We ran r²SCAN+rVV10 on cubic ZnGa2O4(110) with a face-centered cubic Al(100) overlayer and found that its minimum distance across the interface d_min is 1.80 Å and its interface dipole Δ is 0.0840 eV.

We ran r²SCAN+rVV10 with HSE06 band edges on a film of cubic FeCo(110) on orthorhombic SrZrO3(001) (remark: this method failed a lab check: a barrier's change between two metals on one substrate) and found that its Schottky barrier to the conduction band is 0.938 eV and its Schottky barrier to the valence band is 4.37 eV.

We ran r²SCAN+rVV10 on cubic ZnS(100) with a hexagonal Tm(10-10) overlayer and found that its minimum distance across the interface d_min is 2.67 Å and its interface dipole Δ is -2.49 eV.

When Pm-3m RbCaF3(100) on P3121 B2O3(10-11), fit 2 is calculated with r²SCAN+rVV10 with HSE06 band edges, the band offset VBM(RbCaF3) − VBM(B2O3) is -0.826 eV and the band offset CBM(RbCaF3) − CBM(B2O3) is -0.623 eV.

When Ta6C2N in Pbcn, no. 60 is calculated with r2SCAN meta-GGA, the K_0 is 288 GPa.

When P63mc InN(0001)A on Pnma Ca2GeO4(101) is calculated with r²SCAN+rVV10, the work per unit area to separate the interface into two free surfaces is 2.28 J/m² and the minimum distance across the interface d_min is 2.11 Å.

We ran r²SCAN+rVV10 with HSE06 band edges on cubic SrTe(100) deposited on orthorhombic SrCaSi(100) and found that its band offset VBM(SrTe) − VBM(SrCaSi) is -1.65 eV and its band offset CBM(SrTe) − CBM(SrCaSi) is -0.289 eV.

When a film of pyrite-type PdAs2(110) on cubic BaSnO3(110), fit 2 is calculated with r²SCAN+rVV10 with HSE06 band edges (remark: this method failed a lab check: a barrier's change between two metals on one substrate), the Schottky barrier to the conduction band is -0.0955 eV and the Schottky barrier to the valence band is 2.68 eV.

When AgNbO3/SrHfO3 on NdScO3(001) is calculated with a dielectric-dependent hybrid with spin–orbit coupling, the band offset VBM(AgNbO3) − VBM(SrHfO3) is 1.26 eV, the theoretical bandgap of AgNbO3 is 2.22 eV and the theoretical bandgap of SrHfO3 is 6.32 eV.

We ran r²SCAN+rVV10 with HSE06 band edges on cubic GaAs(110) deposited on antiferroelectric PbZrO3(001) and found that its band offset VBM(GaAs) − VBM(PbZrO3) is 2.48 eV and its band offset CBM(GaAs) − CBM(PbZrO3) is 0.256 eV.

When D8m W5Si3(110) with a face-centered cubic Pt(111) overlayer is calculated with r²SCAN+rVV10, the work per unit area to separate the interface into two free surfaces is 5.28 J/m², the minimum distance across the interface d_min is 2.43 Å and the contact potential is 1.15 eV.

We ran HSE06 with spin–orbit coupling on the junction between Al0.0625Ga0.9375As0.4375Sb0.5625 and Al0.5625In0.4375As, coherently strained to (001)-oriented InP and found that its band offset CBM(In0.4375Al0.5625As) − CBM(Al0.0625Ga0.9375As0.4375Sb0.5625) is 0.0224 eV, its band offset VBM(Al0.0625Ga0.9375As0.4375Sb0.5625) − VBM(In0.4375Al0.5625As) is 0.728 eV, its theoretical bandgap of Al0.0625Ga0.9375As0.4375Sb0.5625 is 0.777 eV and its theoretical bandgap of Al0.5625In0.4375As is 1.53 eV.